According to MS0, cobalt platinum silicide (CoPt7Si2) (I4/mmm, tetragonal) (remark: doubtful: it includes the strain energy of another functional's geometry) has a heat of formation of -0.52 eV/atom. According to DFT (LDA), Na4TeO5 (I4) (remark: doubtful: it includes the strain energy of another functional's geometry) has a heat of formation of -1.79 eV/atom. According to RPA@r²SCAN, lithium aluminum niobium oxide (LiAl2NbO6) (R3, rhombohedral) (remark: doubtful: it includes the strain energy of another functional's geometry) has a heat of formation of -2.96 eV/atom. At the DFT (LDA) level, the V-Mn-Co-Sn compound V2Mn3CoSn2 (R3m, rhombohedral) (remark: doubtful: it includes the strain energy of another functional's geometry) shows a heat of formation of -0.03 eV/atom. At the DFT-r2SCAN level, FeCuO3 (R-3) (remark: doubtful: it includes the strain energy of another functional's geometry) shows a heat of formation of -1.05 eV/atom. At the DFT (LDA) level, Ta5Ir4Pd (P4/mmm) (remark: doubtful: it includes the strain energy of another functional's geometry) shows a heat of formation of -0.55 eV/atom. At the DFT (LDA) level, VWSe3Te (C2/m) (remark: doubtful: it includes the strain energy of another functional's geometry) shows a heat of formation of -0.43 eV/atom. According to MS0, ordered MgS0.25Se0.75 (Pmn21, orthorhombic) (remark: doubtful: it includes the strain energy of another functional's geometry) has a heat of formation of -1.45 eV/atom. At the DFT (LDA) level, the Nb-Mn-Ru compound Nb4MnRu (Pmma, orthorhombic) (remark: doubtful: it includes the strain energy of another functional's geometry) shows a heat of formation of -0.08 eV/atom. According to DFT-PBEsol, the Mn-Al-Sn compound Mn3Al2Sn (Cmmm, orthorhombic) has a heat of formation of -0.08 eV/atom. At the DFT-r2SCAN level, CCr3N5Ti3 (P3m1, trigonal) shows a heat of formation of -1.22 eV/atom. At the MACE-MPA-0 (machine-learned potential) level, Sr2SnO2S2 (C2/m) shows a heat of formation of -1.98 eV/atom.